Calculated properties

At the r²SCAN level, silver gold antimonide (Ag6AuSb) in P-1 shows an electric field gradient (EFG) Vzz at antimony nuclei of -1.64 ×10²¹ V/m², a η of the EFG at Sb of 0.19, an absolute value of eQV_zz/h at the antimony nucleus of 21.5 MHz and a highest ν_NQR(Sb) of 6.40 MHz.
According to r2SCAN+rVV10, chalcopyrite In0.5Ga0.5Sb has a rigidity modulus of 27.9 GPa, an elastic modulus of 70.7 GPa, a Poisson's ratio (μ) of 0.27, a density of 5.66 g/cm³, a hydrostatic bulk modulus of 50.5 GPa and an A^U of 0.50.